Computed values

B33 CuZr, under biaxial strain of +1.5% in the (100) plane by DFT-r2SCAN -> longest distance from Cu to its first shell of neighbours 3.182 Å, strain normal to the (100) plane -1.677 %
NiCuAl2 (space group P2/m, no. 10), under biaxial strain of +0.5% in the (001) plane by DFT-PBEsol -> longest distance from Cu to its first shell of neighbours 2.724 Å, strain normal to the (001) plane -0.306 %
Ru2CuAl (space group Pmn21), +1.5% biaxial strain in the (001) plane by DFT-PBEsol -> longest distance from Cu to its first shell of neighbours 2.715 Å, strain normal to the (001) plane -1.427 %
PdAu4Cu3Sn4 (space group C2/m), -3.6% uniaxial strain along [001] by DFT-r2SCAN -> longest distance from Cu to its first shell of neighbours 2.934 Å, mean transverse strain 1.139 %
Cu2NiSn (space group Amm2, no. 38), under biaxial strain of -2% in the (001) plane by DFT-PBEsol -> longest distance from Cu to its first shell of neighbours 2.906 Å, strain normal to the (001) plane 2.425 %
LiCuMn2O4 (space group P-1, no. 2) by DFT-PBE -> longest distance from Cu to its first shell of neighbours 1.819 Å
LiLa4CuO8 (space group Cmmm, no. 65), under uniaxial strain of +0.8% in the [100] direction by DFT (LDA) -> longest distance from Cu to its first shell of neighbours 1.797 Å, mean transverse strain -0.231 %
AgCuNiSn (space group Pmm2, no. 25), under uniaxial strain of -1.5% in the [001] direction by DFT-PBE -> longest distance from Cu to its first shell of neighbours 2.990 Å, mean transverse strain 0.528 %
Cu2CdSnO4 (space group C2/m, no. 12), under biaxial strain of +0.75% in the (001) plane by DFT-PBE -> longest distance from Cu to its first shell of neighbours 1.883 Å, strain normal to the (001) plane -0.783 %
copper(I) tetrachloroaluminate (space group P2/m, no. 10), under uniaxial strain of +2.4% in the [100] direction by PBE+D3(BJ) -> longest distance from Cu to its first shell of neighbours 2.632 Å, mean transverse strain -0.083 %
AgCuAs2S2 (space group Pmc21, no. 26), under uniaxial strain of +0.8% in the [100] direction by DFT-PBEsol -> longest distance from Cu to its first shell of neighbours 2.411 Å, mean transverse strain -0.273 %
La4AgAuCu2Se8 (space group P2), -3% uniaxial strain along [010] by DFT-PBEsol -> longest distance from Cu to its first shell of neighbours 2.415 Å, mean transverse strain 1.094 %